Simulation summary

r²SCAN run on CuAsOSe [#4] finished: shear modulus = 15.9 GPa, Young's modulus = 39.2 GPa, Poisson ratio = 0.23, density = 5.20 g/cm³, hydrostatic bulk modulus = 22.0 GPa, universal anisotropy index = 1.7